Simulation summary

At the r²SCAN with HSE06 band edges level, Zn on Hf's site in HfSiO4 [I41/amd] (remark: a further charge may be stable) shows a highest stable charge of 0.00 e and a lowest stable charge of -2 e.

At the DFT (r2SCAN) level, an In atom (bonded to 4 O; 3.72 Å from the defect) at an O vacancy holding one H (charge +1; as H on metal; the missing O was bonded to 2 In, 1 Ga and 1 Zn; nearest metals In at 2.1 Å, Ga at 2.1 Å, In at 2.2 Å, Zn at 2.4 Å and Zn at 3.4 Å) in amorphous In-Ga-Zn-O (In:Ga:Zn = 4:1:1) (remark: not checked against measurements; a learned potential made the glass; without the cell's charged background, about 0.2 eV higher per unit of positive charge; with the core hole its sign may differ) shows an initial-state In 1s binding-energy shift (relative to its element's mean in the defect-free film) of 0.50 eV and an initial-state In 1s binding-energy shift (relative to the same atom without the defect) of 0.12 eV.

At the transition-state theory on HSE06-D3(BJ)//r²SCAN+rVV10 level, the reaction O-H* + MoCl5 → O-MoCl4* + HCl at a full inhibitor layer of pyrrole (bound by pyrrole + OH* → C4H4N* + H2O; 2.7 per nm²), less one molecule per cell, on amorphous Al2O3 with 7.2 OH per nm² (1.11 nm² cell, gas at 10 Pa) (remark: not checked against measurements; an unconfirmed saddle; its electronic state is in doubt; one patch of a glass that a learned potential made; the separated products may be too high; the slab has a lower form; with estimated vibrations) shows a log10 of the net rate per site in s⁻¹, ignoring competing reactions (250 °C) of 4.1, a log10 of the net rate per site in s⁻¹, ignoring competing reactions (400 °C) of 4.1 and a log10 of the net rate per site in s⁻¹, ignoring competing reactions (550 °C) of 4.0.

According to DFT (r2SCAN), an O atom (bonded to 4 In; 3.83 Å from the defect) at interstitial H (charge -1; as a hydroxyl; nearest metals Zn at 2.3 Å, Zn at 2.6 Å, Zn at 2.6 Å, In at 2.7 Å and Ga at 3.0 Å) in amorphous In-Ga-Zn-O (In:Ga:Zn = 5:1:3) (remark: such values missed their lab check; a learned potential made the glass; it may ionize in a larger cell; metals trap two of the electrons, and in HSE06 such forms are almost never as stable as charge +1) has a quadrupole coupling C_Q of ¹⁷O of 2.04 MHz and a field-gradient asymmetry η of 0.35.

At the RPBE level, the silicon vacancy on the (100) surface of AuCu3-type Ni3Si with mixed Ni/Si termination (surface atoms repositioned to the most stable arrangement identified in the cell of the ideal termination) (remark: the same calculation in r2SCAN missed its lab check on pure metals' adatoms; uses lower magnetic states in which it wasn't relaxed) shows a migration barrier of 1.00 eV and an activation energy of diffusion, formation plus migration (stoichiometric crystal at 300 °C) of 1.63 eV.

According to DFT (r2SCAN), an O atom (neighbours Ga at 1.87 Å (which has 4 O), In at 2.14 Å (5 O), In at 2.14 Å (4 O); 2.34 Å from the defect) at an O vacancy (charge +1; the missing O was bonded to 2 In and 1 Ga; nearest metals Ga at 1.7 Å, In at 1.9 Å, In at 2.7 Å, Ga at 3.1 Å and Ga at 3.3 Å) in a-InGaO (In:Ga = 1:1) (remark: a learned potential made the glass; this form is never the stable one in HSE06) has a net s spin on the atom (in its PAW sphere) of 0.005 electrons and a net p spin on the atom (in its PAW sphere) of 0.069 electrons.

At the transition-state theory on RPBE//r²SCAN+rVV10 level, the reaction GeH3* + H* → GeH2* + H2(g) (elimination from an adsorbed fragment; the group's H leaves with the other site's H) at two neighbouring atoms of a step's edge (Si-GeH3 and Si-H) on otherwise H-saturated Si(001)(2×1) containing SB steps without rebonding (surface supercell of 4.73 nm²) (remark: not checked against measurements) shows a log10 of the rate constant of crossing the barrier in s⁻¹ (400 °C) of -1.4, a log10 of the rate constant of crossing the barrier in s⁻¹ (600 °C) of 2.4, a log10 of the rate constant of crossing the barrier in s⁻¹ (800 °C) of 4.8 and a log10 of the rate constant of crossing the barrier in s⁻¹ (1000 °C) of 6.4.

At the HSE06 on r²SCAN+rVV10 geometries level, HfO2 (polar orthorhombic Pca2₁) doped with Ba on 3.12% of the cation sublattice and charge-balanced by vacancies on 1.56% of O sites (epitaxially strained to the (001) plane of the polar phase at 0% biaxial strain, in its own lowest-energy orientation, single Hf31BaO63 SQS) (remark: not checked against measurements) shows an energy relative to the polar Pca21 film of 0.0 meV per formula unit.

According to scalar-relativistic r²SCAN, an isolated system of one neutral gold atom and one neutral mercury atom (lowest-energy electronic solution found, interaction potential in units of the bare nucleus–nucleus Coulomb energy) (remark: not checked against measurements) has a screening function (1.6 Å apart) of 0.000504, a screening function (1.8 Å apart) of 0.000218, a screening function (2 Å apart) of 7.71e-05, a screening function (2.2 Å apart) of 1.22e-05, a screening function (2.4 Å apart) of -1.43e-05 and a screening function (2.6 Å apart) of -2.23e-05.

According to transition-state theory on rev-vdW-DF2//r²SCAN+rVV10, the ligand transfer F* + Si(CH3)4 → CH3* + SiF(CH3)3, which hands CH3 to a top Ti atom (originally bonded to 4 O and 2 F) on fluorinated anatase TiO2(101) with an F coverage of 10.3 nm⁻² (cell area 1.16 nm²) (remark: r2SCAN+rVV10 missed its lab check on barriers) has a log10 of the rate constant of crossing the barrier in s⁻¹ (from the adsorbed state, 150 °C) of -11.9, a log10 of the rate constant of crossing the barrier in s⁻¹ (from the adsorbed state, 250 °C) of -7.4 and a log10 of the rate constant of crossing the barrier in s⁻¹ (from the adsorbed state, 350 °C) of -4.3.

According to ωB97M-V/C-PCM//B3LYP-D4, the Si–Si bond-breaking reaction between OH⁻ and Si(GeH3)2(OH)-SiH3, a cluster model for SiGe, in water (3 added explicit waters, c(etchant) = 1 mol/L, along the associative path) (remark: this method missed its lab check) has a Gibbs energy of the product complex relative to the separated reactants (25 °C) of -106.2 kJ/mol.

According to DFT (r2SCAN), Hf0.5Zr0.5O2 (polar orthorhombic Pca2₁) doped with Al on 6.25% of the cation sublattice and charge-balanced by vacancies on 1.56% of O sites ((001) film, εxx = εyy = 0%, single SQS cell (Hf15Zr15Al2O63)) (remark: not checked against measurements) has a lattice constant a of 5.261 Å, a lattice constant b of 5.030 Å and a lattice constant c of 5.065 Å.

According to PBEsol ΔSCF on r²SCAN+rVV10 geometries, a Cl atom (bonded to Hf of the surface; accepting an H bond from O) of reacted SiMe3Cl (split into C3H9Si (on O) and Cl (on Hf)) on hydroxylated monoclinic HfO2(001) surface (7.6 bridging OH/nm²) (surface coverage 0.95 nm⁻²) (remark: its lab check passed, but had no case like this; other products may be lower) has a core-level Cl 2p3/2 binding energy (from the vacuum level of the adsorbate-free surface, calibrated to one measured line) of 202.90 eV.

According to r²SCAN+rVV10, the clean Pt(111) surface after uptake of 5.0 O atoms/nm² (cell area 0.80 nm²) (remark: from a provisional projection; r2SCAN+rVV10's magnetism here may be an artefact) has a mean O-Pt ICOHP (added O bonded to 3 Pt, in an fcc hollow) of -3.16 eV and a mean O-Pt bond order ICOBI (added O bonded to 3 Pt, in an fcc hollow) of 0.42.

At the DFT (r2SCAN) level, the Si-O pair (Si on Cu's site and interstitial O) in Cu [Fm-3m, cubic] (108-site supercell, pair distance 1.67 Å, no shared host neighbors, O coordinated to 4 Cu) shows a change in the relaxation volume on pairing of 0.0 Å³, a largest displacement of a host atom of 0.16 Å, a Bader charge of Si of 0.98 e, a shortest Si-Cu distance of 2.30 Å, a displacement of Si off the lattice site of 0.49 Å and a Bader charge of O of -1.42 e.

At the r²SCAN + Boltzmann transport with a constant mean free path level, CaNiGe [P4/nmm, tetragonal] (r2SCAN lattice parameters and atomic positions) (remark: this method missed its lab check; so anisotropic that a polycrystal's value can lie far from the mean) shows an ordinary weak-field Hall coefficient at 295 K (negative if electron-like) (field along a) of 1.44 ×10⁻¹⁰ m³/C, an ordinary weak-field Hall coefficient at 295 K (negative if electron-like) (field along c) of 1.49 ×10⁻¹⁰ m³/C and an ordinary weak-field Hall coefficient at 295 K (negative if electron-like) (averaged over directions) of 1.46 ×10⁻¹⁰ m³/C.

According to r²SCAN-D4//ωB97X-D3(BJ), the gas-phase proton-transfer reaction SnCl4 + HCOOH → Sn(HCOO)Cl3 + HCl has a reaction enthalpy at 298 K of 25.6 kJ/mol.

At the DFT (r2SCAN) level, an In atom (with a share of the trapped electrons; neighbours O at 2.07, 2.17 and 2.32 Å; nearest metal Zn at 2.65 Å; 2.45 Å from the defect) at interstitial H (charge -1; as a hydroxyl; nearest metals In at 2.4 Å, In at 2.5 Å, In at 2.6 Å, In at 2.9 Å and In at 3.1 Å) in amorphous In-Ga-Zn-O (In:Ga:Zn = 10:1:1) (remark: not checked against measurements; a learned potential made the glass; it may ionize in a larger cell; metals trap two of the electrons, and in HSE06 such forms are almost never as stable as charge +1; without the cell's charged background, about 0.2 eV higher per unit of positive charge; with the core hole its sign may differ) shows an initial-state In 1s binding-energy shift (relative to its element's mean in the defect-free film) of 0.31 eV and an initial-state In 1s binding-energy shift (relative to the same atom without the defect) of 0.12 eV.

At the DFT (LDA) level, polar orthorhombic (Pca21) ZrO2 with Ba on 6.25% of the cation sites and compensating vacancies on 3.12% of the O sites ((001) film at 0% biaxial strain, one quasi-random Zr30Ba2O62 cell, single domain, axis 1 the long one and 3 along the polarization as counted from fluorite) (remark: not checked against measurements) shows an elastic constant C44 of 82 GPa, an elastic constant C55 of 79 GPa and an elastic constant C66 of 102 GPa.

At the ωB97M-V/SMD//B3LYP-D4 level, Si-N bond breaking by acid hydrolysis (H3O⁺ in water, Si3N4 cluster model Si(NH2)F2-NH2) (3 added explicit waters, c(etchant) = 1 mol/L, along the associative path) (remark: this method missed its lab check; no saddle was found, so a constrained structure stands in for it; in ωB97M-V/SMD it lies below a neighboring minimum, so is no barrier from that side) shows a Gibbs energy of the first transition state relative to the separated reactants (Si-O forms, 25 °C) of 28.3 kJ/mol.

At the ωB97M-V//ωB97X-D3(BJ) level, gaseous TaH4⁻ (anion of: tantalum tetrahydride) shows a ground-state spin multiplicity of 3.

At the PBEsol (partly with r²SCAN force constants) + T-matrix and Boltzmann transport level, Be on B's site in zinc-blende BP [F-43m] (charge -1, no free-carrier scattering, 1e20 defects/cm³) (remark: the same calculation in r2SCAN missed its lab check on dopants that give free carriers) shows a lattice thermal conductivity at 200 K of 591 W/(m K), a lattice thermal conductivity at 400 K of 247 W/(m K) and a lattice thermal conductivity at 600 K of 161 W/(m K).

At the DFT (r2SCAN) level, a Ga atom (bonded to 5 O; 2.75 Å from the defect) at an O vacancy (charge +2; the missing O was bonded to 1 Ga and 3 Zn; nearest metals Zn at 2.2 Å, Zn at 2.4 Å, Ga at 2.7 Å, Zn at 2.9 Å and In at 3.5 Å) in amorphous In-Ga-Zn-O (In:Ga:Zn = 1:2:1) (remark: not checked against measurements; a learned potential made the glass; without the cell's charged background, about 0.2 eV higher per unit of positive charge; with the core hole its sign may differ) shows an initial-state Ga 1s binding-energy shift (relative to its element's mean in the defect-free film) of -0.45 eV and an initial-state Ga 1s binding-energy shift (relative to the same atom without the defect) of 0.12 eV.

According to harmonic transition-state theory on RPBE//rev-vdW-DF2, the decomposition of SiI4* into SiI3* and I* over Si/Ti-terminated TiSi2(131) in the C54 phase (lattice constants ordered a < b < c) (remark: it probably has a faster way to split; no saddle, as the path falls straight to the products; a reactant or product has no intact minimum) has a log10 of the backward rate constant in s⁻¹ (300 °C, per site at unit coverages) of 0.2.